Calculated properties

When TiGa3O6 (R3) is calculated with DFT-PBE, the D_calc is 5.631 g/cm³, the mean nearest-neighbour distance is 1.965 Å, the unit-cell parameter a is 5.115 Å, the c-axis length is 13.78 Å and the mean Ga-site bond distance (CN = 6) is 2.051 Å.
We ran DFT-PBE on Sn2Pb7Si (R3m) and found that its D_calc is 7.145 g/cm³, its mean nearest-neighbour distance is 2.902 Å, its unit-cell parameter a is 4.813 Å, its c-axis length is 59.63 Å and its mean Pb-site bond distance (CN = 4) is 2.987 Å.
When Pd5SiSn (R3m) (at 8 GPa) is calculated with DFT-PBE, the D_calc is 10.44 g/cm³, the mean nearest-neighbour distance is 2.528 Å, the shortest Si nearest-neighbour distance is 2.315 Å, the d_max from Si to its first coordination shell is 2.742 Å and the volumetric strain is -8.403 %.
We ran DFT-PBE on WTaSi2 (P-6m2) and found that its D_calc is 11.20 g/cm³, its mean nearest-neighbour distance is 2.565 Å, its unit-cell parameter a is 3.101 Å, its c-axis length is 7.494 Å and its mean Ta-site bond distance (CN = 12) is 2.873 Å.
We ran DFT-r2SCAN on lead zirconate titanate 50/50 (Pb2ZrTiO6) (P4mm) and found that its D_calc is 7.833 g/cm³, its mean nearest-neighbour distance is 2.043 Å, its unit-cell parameter a is 5.658 Å, its c-axis length is 4.301 Å and its shortest interatomic distance involving Pb is 2.526 Å.
When MgBeS4 (P2_1/c) is calculated with DFT-PBE, the D_calc is 2.699 g/cm³, the mean nearest-neighbour distance is 2.208 Å, the unit-cell parameter a is 5.806 Å, the lattice constant b is 5.848 Å, the c-axis length is 5.856 Å and the cell angle beta (conventional cell) is 90.27 deg.
When BaVSe3 (P63/mmc) (spins alternating (0001) planes) is calculated with DFT (LDA), the D_calc is 6.158 g/cm³ and the mean nearest-neighbour distance is 2.660 Å.
We ran PBE+D3(BJ) on VSeTe (P-3m1) and found that its D_calc is 6.559 g/cm³, its mean nearest-neighbour distance is 2.548 Å, its unit-cell parameter a is 3.415 Å, its c-axis length is 12.91 Å and its mean V-site bond distance (CN = 6) is 2.585 Å.
When L12 AgPt3 (Pm-3m) (uniaxial strain ∥ [001]: -4.5%) is calculated with DFT-r2SCAN, the D_calc is 18.45 g/cm³, the mean nearest-neighbour distance is 2.777 Å, the shortest Ag nearest-neighbour distance is 2.777 Å, the d_max from Ag to its first coordination shell is 2.868 Å and the strain averaged over the two transverse directions is 2.094 %.
We ran r2SCAN+D3(BJ) on ZnGeN2 (P-6m2) and found that its D_calc is 5.429 g/cm³, its mean nearest-neighbour distance is 1.865 Å, its unit-cell parameter a is 3.230 Å, its c-axis length is 5.620 Å and its mean Ge-site bond distance (CN = 3) is 1.865 Å.
We ran DFT-r2SCAN on In2BSb3 (Imm2) and found that its D_calc is 5.844 g/cm³, its mean nearest-neighbour distance is 2.486 Å, its unit-cell parameter a is 4.263 Å, its lattice constant b is 12.94 Å, its c-axis length is 6.242 Å and its mean B-site bond distance (CN = 4) is 2.374 Å.
When LuZnSn (Ima2) is calculated with DFT-PBEsol, the D_calc is 9.337 g/cm³, the mean nearest-neighbour distance is 2.720 Å, the unit-cell parameter a is 4.400 Å, the lattice constant b is 8.436 Å, the c-axis length is 6.882 Å and the mean Lu-site bond distance (CN = 12) is 3.220 Å.
When copper silver sulfide (AgCuS) (Cmcm) (external pressure of 15 GPa) is calculated with DFT-PBEsol, the D_calc is 8.309 g/cm³, the mean nearest-neighbour distance is 2.414 Å, the shortest Cu nearest-neighbour distance is 2.257 Å, the d_max from Cu to its first coordination shell is 2.257 Å and the volumetric strain is -22.84 %. As measured, AgCuS (stromeyerite, Cmcm) at ambient pressure has a density of 6.26 g/cm³ (calculated from X-ray cell).
We ran DFT-PBEsol on Au2ZnO4 (I4_1/amd) and found that its D_calc is 8.789 g/cm³, its mean nearest-neighbour distance is 1.961 Å, its unit-cell parameter a is 5.829 Å and its mean Au-site bond distance (CN = 4) is 1.995 Å.
We ran DFT-PBE on WPtS4 (I-4) and found that its D_calc is 5.101 g/cm³, its mean nearest-neighbour distance is 2.248 Å, its unit-cell parameter a is 6.540 Å, its c-axis length is 7.718 Å and its mean Pt-site bond distance (CN = 4) is 2.330 Å.
When Ta6PtPd (P4/mmm) is calculated with DFT-PBE, the D_calc is 16.56 g/cm³, the mean nearest-neighbour distance is 2.829 Å, the unit-cell parameter a is 4.515 Å, the c-axis length is 6.825 Å and the mean Ta-site bond distance (CN = 14) is 3.017 Å.
When In3Al2P4Sb (Cm) is calculated with DFT-PBEsol, the D_calc is 4.295 g/cm³, the mean nearest-neighbour distance is 2.460 Å, the unit-cell parameter a is 21.38 Å, the lattice constant b is 4.136 Å, the c-axis length is 5.847 Å and the cell angle beta (conventional cell) is 105.6 deg.
When Ru3Ga2Sb2 (C2/m) is calculated with DFT-PBE, the D_calc is 8.536 g/cm³, the mean nearest-neighbour distance is 2.577 Å, the unit-cell parameter a is 12.60 Å, the lattice constant b is 4.072 Å, the c-axis length is 5.515 Å and the cell angle beta (conventional cell) is 109.4 deg.
When YAl2BO6 (R32) is calculated with DFT-PBEsol, the D_calc is 4.388 g/cm³, the mean nearest-neighbour distance is 1.691 Å, the unit-cell parameter a is 4.900 Å, the c-axis length is 13.63 Å and the mean Y-site bond distance (CN = 3) is 2.059 Å.
When YScTi2O6 (P-3m1) is calculated with DFT-PBE, the D_calc is 4.398 g/cm³, the mean nearest-neighbour distance is 2.041 Å, the unit-cell parameter a is 3.418 Å, the c-axis length is 12.15 Å and the mean Ti-site bond distance (CN = 5) is 1.992 Å.
We ran DFT-PBE on Zr3SiO8 (P2/m) and found that its D_calc is 5.031 g/cm³, its mean nearest-neighbour distance is 1.968 Å, its unit-cell parameter a is 4.715 Å, its lattice constant b is 3.166 Å, its c-axis length is 9.505 Å and its cell angle beta (conventional cell) is 91.57 deg.
We ran PBE+D3(BJ) on MoSnS3Se (P3m1) and found that its D_calc is 5.356 g/cm³, its mean nearest-neighbour distance is 2.526 Å, its unit-cell parameter a is 3.395 Å, its c-axis length is 24.22 Å and its mean Sn-site bond distance (CN = 6) is 2.591 Å.
When rock-salt zirconium(III) nitride (Fm-3m) (+0.8% (001) biaxial strain) is calculated with DFT-PBEsol, the D_calc is 7.314 g/cm³, the mean nearest-neighbour distance is 2.270 Å, the shortest Zr nearest-neighbour distance is 2.270 Å, the d_max from Zr to its first coordination shell is 2.294 Å and the ε⊥ (normal to the (001) plane) is -0.288 %. Experiment gives unstrained ZrN (rocksalt, Fm-3m) a density of 7.3 g/cm³ (X-ray density).
We ran DFT-PBEsol on LiLaTi2O6 (P4/mmm) and found that its D_calc is 4.892 g/cm³, its mean nearest-neighbour distance is 2.070 Å, its unit-cell parameter a is 3.836 Å, its c-axis length is 7.789 Å and its mean Li-site bond distance (CN = 12) is 2.789 Å.
We ran DFT-PBEsol on InGaAl2Sb4 (P1) (P1 site ordering, fraction of unlike pairs = 54%) and found that its D_calc is 4.954 g/cm³, its mean nearest-neighbour distance is 2.676 Å, its unit-cell parameter a is 7.643 Å, its lattice constant b is 8.822 Å and its c-axis length is 8.823 Å.
We ran DFT-PBEsol on Ru2RhNiAl4 (R-3m) and found that its D_calc is 7.620 g/cm³, its mean nearest-neighbour distance is 2.526 Å, its unit-cell parameter a is 4.174 Å, its c-axis length is 20.44 Å and its mean Rh-site bond distance (CN = 8) is 2.561 Å.
We ran DFT-PBEsol on AlSbP2Br2 (P2/m) and found that its D_calc is 4.396 g/cm³, its mean nearest-neighbour distance is 2.464 Å, its unit-cell parameter a is 4.696 Å, its lattice constant b is 3.883 Å, its c-axis length is 7.770 Å and its cell angle beta (conventional cell) is 98.93 deg.
When cubic PbTiO3 (Pm-3m) is calculated with DFT-PBE, the D_calc is 8.061 g/cm³, the mean nearest-neighbour distance is 2.148 Å, the unit-cell parameter a is 3.967 Å and the mean Pb-site bond distance (CN = 12) is 2.805 Å. In the lab, it shows a = 3.97 Å (cubic). In the lab, PbTiO3 (macedonite, tetragonal perovskite, P4mm) shows a density of 7.82 g/cm³.
When ZrMoSn2S4Se4 (P3m1) is calculated with rev-vdW-DF2, the D_calc is 5.164 g/cm³, the mean nearest-neighbour distance is 2.613 Å, the unit-cell parameter a is 3.662 Å, the c-axis length is 24.05 Å and the mean Mo-site bond distance (CN = 6) is 2.505 Å.
When FeC2N2O2 (C2/m) is calculated with rev-vdW-DF2, the D_calc is 2.735 g/cm³, the mean nearest-neighbour distance is 1.308 Å, the unit-cell parameter a is 10.04 Å, the lattice constant b is 3.239 Å, the c-axis length is 5.645 Å and the cell angle beta (conventional cell) is 112.3 deg.
When MgSn5Se6 (Cmm2) is calculated with DFT (LDA), the D_calc is 5.915 g/cm³, the mean nearest-neighbour distance is 2.775 Å, the unit-cell parameter a is 7.317 Å, the lattice constant b is 21.48 Å, the c-axis length is 3.899 Å and the mean Mg-site bond distance (CN = 4) is 2.577 Å.
When NaLaSn2O6 (P4/mmm) is calculated with DFT-PBEsol, the D_calc is 6.238 g/cm³, the mean nearest-neighbour distance is 2.174 Å, the unit-cell parameter a is 4.018 Å, the c-axis length is 8.166 Å and the mean Sn-site bond distance (CN = 6) is 2.035 Å.